DFT results

Crystal	Symmetry	System	Functional	Remark	Result
IrInO4	I4_1md	V_In^{0} center, 24-atom cell	r2SCAN	-	average nearest-neighbor outward relaxation at the defect site 0.064 Å; maximum host-atom displacement Δr_max 0.220 Å
La3GaO	P4/mmm	V_Ga^{0} center, 25-atom cell	r2SCAN	-	average nearest-neighbor outward relaxation at the defect site -0.079 Å; maximum host-atom displacement Δr_max 0.099 Å
HfNbO4	P-42_1m	V_O^{0} center (next to 2 Hf and 1 Nb), 24-atom cell	r2SCAN	-	average nearest-neighbor outward relaxation at the defect site -0.131 Å; maximum host-atom displacement Δr_max 0.308 Å
Y5Rh2Pd	Fmmm	Pd_Rh^{0} center, 32-atom cell	r2SCAN	-	average nearest-neighbor outward relaxation at the defect site 0.033 Å; maximum host-atom displacement Δr_max 0.060 Å
Ga5AlNP5	Pm	neutral P-on-Ga antisite (site 1 of 5), 24-atom cell	r2SCAN	doubtful: the result may have an error that comes from the set-up or the analysis	average nearest-neighbor outward relaxation at the defect site -0.142 Å
NaLiTa2S4	P-3m1	Ta_Na^{0} center, 72-atom cell	r2SCAN	-	average nearest-neighbor outward relaxation at the defect site -0.134 Å; maximum host-atom displacement Δr_max 0.138 Å
Sc2VRh5B2	P4/mbm	Sc_Rh^{0} center (14-fold site), 40-atom cell	r2SCAN	doubtful: a label or description may not fit the structure that was computed	average nearest-neighbor outward relaxation at the defect site 0.073 Å
YRh3Sn2	P6mm	V_Sn^{0} center, 36-atom cell	r2SCAN	-	average nearest-neighbor outward relaxation at the defect site 0.007 Å; maximum host-atom displacement Δr_max 0.180 Å
RbAgBr3	I4/m	V_Ag^{0} center (site 1 of 2), 30-atom cell	PBEsol	-	average nearest-neighbor outward relaxation at the defect site 0.111 Å; maximum host-atom displacement Δr_max 0.149 Å
NaLi2AcP2	P-3m1	Li_Na^{0} center, 54-atom cell	r2SCAN	-	average nearest-neighbor outward relaxation at the defect site -0.043 Å; maximum host-atom displacement Δr_max 0.055 Å
Na2BiSbTe4	P2/m	neutral Sb-on-Bi antisite, 32-atom cell	r2SCAN	-	average nearest-neighbor outward relaxation at the defect site -0.052 Å; maximum host-atom displacement Δr_max 0.053 Å
LiSnAs	R-3m	V_Sn^{0} center, 24-atom cell	r2SCAN	-	average nearest-neighbor outward relaxation at the defect site 0.042 Å; maximum host-atom displacement Δr_max 0.207 Å
Hf6Si2P	P31m	Si_P^{0} center, 54-atom cell	r2SCAN	-	average nearest-neighbor outward relaxation at the defect site 0.015 Å; maximum host-atom displacement Δr_max 0.028 Å
Ta3Nb5P8	Cm	neutral P vacancy (site 4 of 8), 32-atom cell	r2SCAN	-	average nearest-neighbor outward relaxation at the defect site 0.014 Å; maximum host-atom displacement Δr_max 0.053 Å
ordered LaGa0.5Al3.5	P-4m2	Ga_La^{0} center, 30-atom cell	r2SCAN	-	average nearest-neighbor outward relaxation at the defect site -0.011 Å; maximum host-atom displacement Δr_max 0.095 Å
Pd3Al	P4/mbm	V_Pd^{0} center (13-fold site), 32-atom cell	r2SCAN	-	average nearest-neighbor outward relaxation at the defect site -0.046 Å; maximum host-atom displacement Δr_max 0.122 Å
CaLa3Te4	P63/mmc	neutral La-on-Ca antisite, 64-atom cell	r2SCAN	-	average nearest-neighbor outward relaxation at the defect site 0.027 Å; maximum host-atom displacement Δr_max 0.032 Å
Sr4BiTe2Br	I4/mmm	Br_Bi^{0} center, 32-atom cell	r2SCAN	-	average nearest-neighbor outward relaxation at the defect site 0.106 Å; maximum host-atom displacement Δr_max 0.146 Å
Sr2PtAl	R3m	V_Pt^{0} center, 28-atom cell	r2SCAN	-	average nearest-neighbor outward relaxation at the defect site 0.148 Å; maximum host-atom displacement Δr_max 0.149 Å
Nb3Ni2	I4/mmm	V_Nb^{0} center (14-fold site), 25-atom cell	r2SCAN	-	average nearest-neighbor outward relaxation at the defect site -0.022 Å; maximum host-atom displacement Δr_max 0.088 Å
Nb5SiAs2	C2/c	neutral Si vacancy, 32-atom cell	r2SCAN	-	average nearest-neighbor outward relaxation at the defect site -0.039 Å; maximum host-atom displacement Δr_max 0.054 Å
RhAu2Zn3	P4/mmm	Au_Rh^{0} center, 24-atom cell	r2SCAN	-	average nearest-neighbor outward relaxation at the defect site 0.073 Å; maximum host-atom displacement Δr_max 0.081 Å
Cs2RuCl5Br	I4mm	V_Br^{0} center, 36-atom cell	r2SCAN	-	average nearest-neighbor outward relaxation at the defect site 0.335 Å; maximum host-atom displacement Δr_max 0.335 Å
AuNiSb	F-43m	V_Au^{0} center, 24-atom cell	r2SCAN	-	average nearest-neighbor outward relaxation at the defect site -0.037 Å; maximum host-atom displacement Δr_max 0.051 Å
Fr2PdH6	Fm-3m	V_H^{0} center, 36-atom cell	HSE06	-	average nearest-neighbor outward relaxation at the defect site 0.032 Å; maximum host-atom displacement Δr_max 0.058 Å
In3Al4As5Sb2	Cm	Sb_As^{0} center (site 4 of 5), 42-atom cell	r2SCAN	-	average nearest-neighbor outward relaxation at the defect site 0.132 Å; maximum host-atom displacement Δr_max 0.146 Å
La2RuFeSi4	Amm2	Fe_Si^{0} center (site 2 of 4), 32-atom cell	PBEsol	-	average nearest-neighbor outward relaxation at the defect site -0.042 Å; maximum host-atom displacement Δr_max 0.056 Å
Ba2SiSe4	Ama2	neutral Si vacancy, 28-atom cell	r2SCAN	-	average nearest-neighbor outward relaxation at the defect site -0.399 Å; maximum host-atom displacement Δr_max 2.585 Å
Ti3WSi8	C222	V_Ti^{0} center (site 1 of 2), 24-atom cell	r2SCAN	-	average nearest-neighbor outward relaxation at the defect site -0.051 Å; maximum host-atom displacement Δr_max 0.156 Å
NbCoAl	Amm2	Co_Al^{0} center (next to 4 Al, 2 Co and 6 Nb), 36-atom cell	r2SCAN	-	average nearest-neighbor outward relaxation at the defect site -0.042 Å; maximum host-atom displacement Δr_max 0.137 Å
Nb3VN4	P3m1	Vac_N^{0} center (site 3 of 4), 32-atom cell	r2SCAN	-	average nearest-neighbor outward relaxation at the defect site 0.174 Å; maximum host-atom displacement Δr_max 0.622 Å
PbGe4O9	C2	neutral O vacancy (site 5 of 5), 28-atom cell	r2SCAN	-	average nearest-neighbor outward relaxation at the defect site -0.265 Å; maximum host-atom displacement Δr_max 0.269 Å